Task: estimate the DFT (LDA) result for the strontium niobium fluoride SrNbF$_6$ (Fm$\bar{3}$m, #225) (-2.4% uniaxial strain along [110]).
Answer: DOS within ~0.2 eV of E$_F$ 1.639 states/eV per atom, ΔE vs. the undeformed cell 0.609 meV atom⁻¹ and uniaxial stress (+ tensile, − compressive) -0.414 GPa

Task: estimate the PET-OMat-S (machine-learned potential) result for NbW$_3$S$_7$Te (P3m1, #156) (remark: doubtful: it includes the strain energy of another functional's geometry).
Answer: formation energy -0.73 eV per atom

Task: estimate the DFT-HSE06 result for Pb$_4$Cd$_2$Se$_3$Te$_3$ (Cm, #8) (at 4.5 GPa).
Answer: average volume per atom 27.5 Å^3/atom

Task: estimate the DFT-PBEsol result for the yttrium cobalt carbide YCoC (P4$_2$/mmc, #131).
Answer: bulk modulus B 151 GPa

Q: What does MACE-MPA-0 (machine-learned potential) give for the Co-Fe-Pt-Ni compound CoFePtNi (P4mm, #99)?
A: The average volume per atom is 12.8 Å^3/atom.

Task: estimate the DFT-PBEsol result for the Mg-Pt-Al compound Mg$_2$PtAl (P6$_3$/mmc, #194).
Answer: average volume per atom 17.6 Å^3/atom

Task: estimate the DFT-r2SCAN result for the Mo-Co compound MoCo$_5$ (Cmmm, #65).
Answer: total magnetic moment per atom 1.11 μB per atom

Task: estimate the r2SCANh result for CBrAs (R3m, #160).
Answer: calculated lowest direct band-gap energy E$_{dir}$ 4.004 eV